[r²SCAN] BeAl2SiAs4 (space group I-42m): lowest q = 0 optical phonon frequency ν_opt (minus sign if imaginary) = 116.0 1/cm, mean high-frequency relative permittivity = 8.941, direction-averaged n(0) = 2.990
[PET-MAD-S 1.6 (machine-learned potential)] HfSnTi2 (space group Pmmm, orthorhombic): lowest q = 0 optical phonon frequency ν_opt (minus sign if imaginary) = 98.10 1/cm
[PET-OMat-S+D3(BJ) (machine-learned potential)] In3AlAs4 (space group R3m), +0.8% uniaxial strain along [11-20]: lowest q = 0 optical phonon frequency ν_opt (minus sign if imaginary) = 34.08 1/cm
[PET-OMat-S (machine-learned potential)] InScZn2 (space group P4/mmm, tetragonal): lowest q = 0 optical phonon frequency ν_opt (minus sign if imaginary) = 70.92 1/cm
[r²SCAN] Ba2CdO6W (space group I4/m, tetragonal), at 6 GPa: lowest q = 0 optical phonon frequency ν_opt (minus sign if imaginary) = 49.17 1/cm, mean high-frequency relative permittivity = 4.479, direction-averaged n(0) = 2.116, optical anisotropy Δn (ne − no) = 0.008
[PBEsol] FeMn4 (space group I4/m, tetragonal) (remark: not the ground state; doubtful): lowest q = 0 optical phonon frequency ν_opt (minus sign if imaginary) = 187.4 1/cm
[MACE-MPA-0 (machine-learned potential)] Al2AsIn2N3 (space group Cmm2, orthorhombic): lowest q = 0 optical phonon frequency ν_opt (minus sign if imaginary) = 92.11 1/cm
[PET-OMat-S (machine-learned potential)] L10 AuCu (space group P4/mmm, tetragonal), uniaxially strained by -2.4% along [001]: lowest q = 0 optical phonon frequency ν_opt (minus sign if imaginary) = 153.8 1/cm
[rigid-ion Morse (force field)] zirconium germanate (ZrGeO4) (space group Pmn2_1, orthorhombic): lowest q = 0 optical phonon frequency ν_opt (minus sign if imaginary) = 95.36 1/cm
[PBEsol] Mn2OSe (space group I-42d, tetragonal) (remark: not the ground state): lowest q = 0 optical phonon frequency ν_opt (minus sign if imaginary) = 66.55 1/cm
[r²SCAN] Al2Be2NP5Si2 (space group P1, triclinic), uniaxially strained by -2.4% along [100]: lowest q = 0 optical phonon frequency ν_opt (minus sign if imaginary) = 130.7 1/cm
[PET-MAD-S 1.6 (machine-learned potential)] alpha-ditungsten carbide (space group P-3m1, trigonal): lowest q = 0 optical phonon frequency ν_opt (minus sign if imaginary) = 122.5 1/cm